{"compound": "PrCdSbO", "space_group": "P4/nmm", "method": "r2SCAN meta-GGA", "remark": "4f levels left out", "electron-phonon contribution to the band gap temperature coefficient at room temperature (fixed lattice) [meV/K]": -0.26, "explicit (electron-phonon) part of the zero-point shift of E_g [meV]": -72, "electron-phonon renormalization of the band gap at room temperature (fixed lattice) [meV]": -130}
{"compound": "Sc6WO12", "space_group": "R-3", "method": "r2SCAN meta-GGA", "temperature coefficient of the band gap at room temperature [meV/K]": -0.72, "zero-point renormalization of the band gap [meV]": -777, "band gap renormalization at room temperature [meV]": -890, "change in band gap from 0 to 300 K [meV]": -113, "mean optical dielectric constant": 4.80}
{"compound": "Ag2SnGeS4", "space_group": "Pmn21", "method": "r2SCAN meta-GGA", "lattice dilation term of the bandgap temperature coefficient at room temperature [meV/K]": -0.06, "lattice expansion contribution to the zero-point renormalization of the band gap [meV]": -2, "thermal expansion contribution to the band gap renormalization at room temperature (including zero-point expansion) [meV]": -20}
{"compound": "CdAlAsSe", "space_group": "R3m", "method": "r2SCAN meta-GGA", "lattice dilation term of the bandgap temperature coefficient at room temperature [meV/K]": -0.08, "lattice expansion contribution to the zero-point renormalization of the band gap [meV]": -21, "thermal expansion contribution to the band gap renormalization at room temperature (including zero-point expansion) [meV]": -31}